Within r²SCAN+rVV10, the etch step (*O)2Si(OH)2 + H2O(g) → (*O)Si(OH)3 + *OH (H2O breaking the Si-O back bond, with a neighbouring group of the surface as the proton's relay; once the site has reacted with 1 H2O) on a-SiO2 (1.4 free OH nm⁻²) (reaction site: Si, initial bonds to O: 1.61, 1.63, 1.63 and 1.64 Å, bond broken: 1.63 Å, cell area: 1.45 nm²) (remark: not checked against measurements; one patch of a glass that a learned potential made; one site of one small amorphous model; the surface is metastable, as it has a lower form) is found to have a binding energy of the reactant to the surface (negative if bound) of -0.71 eV and a ΔE_rxn (separated reactants → product, best site found) of -0.72 eV.
Within HSE06-D3(BJ)//r²SCAN+rVV10 with a ωB97M-V cluster correction, the etch step (*Ge)(*GeH)GeF2 + HF(g) → (*GeH)GeF3 + *GeH (HF breaking the Ge-Ge back bond; once the site has reacted with 1 HF) on Ge(110) surface with each topmost Ge atom bonded to one H atom (cell area 1.36 nm²) (remark: not checked against measurements) is found to have a binding energy of the reactant to the surface (negative if bound) of -0.34 eV and an energy of reaction (infinitely separated reactants to product) of -0.57 eV.